| Crystal | Symmetry | System | Method | Result |
|---|---|---|---|---|
| PbSi4C5 | I-4m2, No. 119 | - | GGA-PBE | calculated smallest direct gap 1.091 eV |
| iron monoantimonide | Cmcm, No. 63 | -0.8% biaxial strain in the (001) plane | SevenNet-l3i5 (machine-learned potential) | energy relative to the unstrained cell 0.913 meV/atom; mean in-plane stress, positive in tension -1.043 GPa |
| NaInCu2O4 | Amm2 | - | GGA-PBEsol | density of states within about 0.2 eV of the Fermi level 0.243 states/eV per atom |
| AlInYN3 | P3m1, No. 156 | -3% biaxial strain in the (0001) plane | GGA-PBEsol | mean electron effective mass 0.42 electron masses |